{"compound": "Ga vacancy near the interface of SiO₂ on the polar faces of Al₀.₂₅Ga₀.₇₅N", "system": "0.8 Å into the Al0.25Ga0.75N from interface 1, the metal face, (0001), of Al0.25Ga0.75N against SiO2, at a site bonded to 3 N + 1 O", "method": "HSE06", "remark": "one site in one model; a metastable level; includes a wider rearrangement of the stack; this method missed its lab check; includes rebonding", "vertical level above valence band of Al0.25Ga0.75N (charge 0 to +1) [eV]": 0.20, "relaxation energy after the vertical transition (charge 0 to +1) [eV]": 2.06, "mass-weighted displacement ΔQ between the charge states (+1/0) [amu^½ Å]": 26.3}